Simulation summary

Cu2BeBr4 (copper beryllium bromide) [#121] / r2SCAN meta-GGA / minimum Be–Br interatomic distance 2.20 Å / minimum Cu–Br interatomic distance 2.45 Å
intermetallic In2Ga2Sn [#12] / r2SCAN meta-GGA / magnitude of CQ(Ga) 19.4 MHz / highest Ga NQR frequency 10.2 MHz / Vzz at the Sn nucleus 2.96 ×10²¹ V/m² / electric field gradient asymmetry η at the tin nucleus 0.44
Tl2CuMnS4 (thallium copper manganese sulfide) [#70] / r2SCAN meta-GGA / magnitude of CQ(S) 8.78 MHz / highest S NQR frequency 5.03 MHz
intermetallic Ti6NbRh5 [#71] / r2SCAN meta-GGA / absorptive part of the interband relative permittivity at 0.5 eV 67 / absorptive part of the interband relative permittivity at 0.75 eV 49 / absorptive part of the interband relative permittivity at 1 eV 46 / absorptive part of the interband relative permittivity at 1.25 eV 46 / absorptive part of the interband relative permittivity at 1.5 eV 43 / absorptive part of the interband relative permittivity at 2 eV 30
Mg4Sb2N [#139] / r2SCAN meta-GGA / Vzz at the Sb nucleus -2.81 ×10²¹ V/m² / electric field gradient asymmetry η at the antimony nucleus 0.00 / magnitude of CQ(Sb) 36.8 MHz / highest Sb NQR frequency 11.1 MHz / Vzz at the N nucleus 0.02 ×10²¹ V/m²
Ca2Pd6B (calcium palladium boride) [#225] / r2SCAN meta-GGA / CIELAB lightness 77 / colour parameter a* 3 / yellowness (b*) 5 / chroma C* 6
CsK3H4 [I4/mmm] / r2SCAN+rVV10 / in-plane (ab) hole effective mass 0.99 m₀ / hole effective mass along c 1.9 m₀
Cu2GaAl [Pmmn] / r2SCAN meta-GGA / plasma frequency ωp 5.75 eV / rms band velocity at the Fermi level 10.1 ×10⁵ m/s / ρλ 16.1 ×10⁻¹⁶ Ω m² / plasma frequency along the direction where it is lowest 5.11 eV / largest intraband plasma frequency 6.73 eV / ρ × λ (best axis) 11.9 ×10⁻¹⁶ Ω m²
Ba6O3NF2 [C2/m] / r2SCAN meta-GGA / stiffness matrix element C44 35.2 GPa / stiffness matrix element C55 36.3 GPa / stiffness matrix element C66 29.2 GPa / stiffness matrix element C15 -6.5 GPa / stiffness matrix element C25 7.5 GPa / stiffness matrix element C35 0.5 GPa
BaFeP2O7 [#14] / r2SCAN+U / stiffness matrix element C46 9.3 GPa
Hf2AlSi (hafnium aluminum silicide) [#11] / r2SCAN meta-GGA / per-atom electron population of the occupied Hf(5d) states 3.2 / EF-referenced center of mass of the occupied Hf 5d partial DOS -2.04 eV / per-atom electron population of the occupied Al(3p) states 2.3 / EF-referenced center of mass of the occupied Al 3p partial DOS -3.10 eV / per-atom electron population of the occupied Si(3p) states 3.0 / EF-referenced center of mass of the occupied Si 3p partial DOS -3.51 eV
CuNiZrTe3 [C2/m] / HSE06 hybrid DFT / maximum absolute local magnetic moment on Ni (atomic-sphere integration) 0.91 μB
Cs2WBr2Cl4 [#139] / r2SCAN+U+rVV10 / cell volume per atom 31.2 Å3/atom
La4AuGaN (lanthanum gold gallium nitride) [#63] / r2SCAN meta-GGA / DOS(EF) 0.91 per eV per atom
TiV2Si6 [C222] / r2SCAN meta-GGA / DOS(EF) 0.32 per eV per atom
KCu2F5 (potassium copper fluoride) [#15] / r2SCAN meta-GGA / effective mass of electrons at an angle of 20° to [101] 4.3 m₀ / electron effective mass along the b axis 6.6 m₀ / effective mass of electrons at an angle of 6° to [10−1] 50 m₀
KAl2Br8 (potassium aluminum bromide) [#2] / r2SCAN+rVV10 / electron m* at 6° relative to the c axis 19 m₀
Y2NS [#194] / HSE06 hybrid DFT / calculated bandgap 0.00 eV
C10H17Br2N3 [#4] / r2SCAN+rVV10 / per-atom electron population of the occupied Br(4p) states 5.7 / centre of gravity of the occupied Br 4p states with respect to the top of the valence band -0.46 eV
intermetallic Ta2Cr3Co [#166] / r2SCAN meta-GGA / average net Bader charge per Ta atom 0.75 e / average net Bader charge per Cr atom -0.18 e / average net Bader charge per Co atom -0.95 e
intermetallic Ta2Ni3Pt2 [#12] / r2SCAN meta-GGA / stiffness matrix element C46 7.4 GPa
Sc4Ga2O (scandium gallium oxide) [#139] / r2SCAN meta-GGA / plasma frequency ωp 1.58 eV / rms band velocity at the Fermi level 3.00 ×10⁵ m/s / ρλ 65.8 ×10⁻¹⁶ Ω m² / plasma frequency along the direction where it is lowest 1.47 eV / largest intraband plasma frequency 1.77 eV / ρ × λ (best axis) 58.6 ×10⁻¹⁶ Ω m²
TiNb2S4 (titanium niobium sulfide) [#12] / HSE06 hybrid DFT / calculated bandgap 0.00 eV
BaPbF6 (barium hexafluoroplumbate) [#148] / r2SCAN meta-GGA / stiffness matrix element C11 80.7 GPa / stiffness matrix element C12 23.8 GPa / stiffness matrix element C13 15.3 GPa / stiffness matrix element C33 114 GPa / stiffness matrix element C44 15.4 GPa / stiffness matrix element C14 -5.4 GPa
TiVSb [Pmmn] / r2SCAN meta-GGA / total magnetic moment per atom 0.00 μB per atom
intermetallic AgIn5Ga4 [#123] / r2SCAN meta-GGA / minimum Ag–In interatomic distance 3.04 Å / minimum In–Ga interatomic distance 3.12 Å
intermetallic CaRhAg [#74] / r2SCAN meta-GGA / stiffness matrix element C11 165 GPa / stiffness matrix element C12 63.2 GPa / stiffness matrix element C13 79.9 GPa / stiffness matrix element C22 133 GPa / stiffness matrix element C23 83.0 GPa / stiffness matrix element C33 130 GPa
CrMn5Ru2 [C2] / r2SCAN meta-GGA / ρλ product along the least favorable axis 28.4 ×10⁻¹⁶ Ω m²
C6H13NO2 [#1] / r2SCAN + SOC / valence-band spin splitting Δv 3 meV / spin-orbit-induced spin splitting in the conduction band 0.00 meV
Zr2InBi2 [P4/mbm] / r2SCAN+rVV10 / DOS(EF) 0.55 per eV per atom
C18H12Cl2N2O4 [#2] / r2SCAN + SOC / valence-band spin splitting Δv 0.00 meV / coefficient α of the SOC-induced valence-band spin splitting 0.00 eV Å / spin-orbit-induced spin splitting in the conduction band 0.00 meV / conduction band spin splitting parameter αc 0.00 eV Å
intermetallic HfZrTiAl [#119] / r2SCAN meta-GGA / magnitude of CQ(Zr) 16.2 MHz / highest Zr NQR frequency 4.85 MHz / Vzz at the Ti nucleus 0.73 ×10²¹ V/m² / electric field gradient asymmetry η at the titanium nucleus 0.16 / magnitude of CQ(Ti) 4.37 MHz / highest Ti NQR frequency 0.933 MHz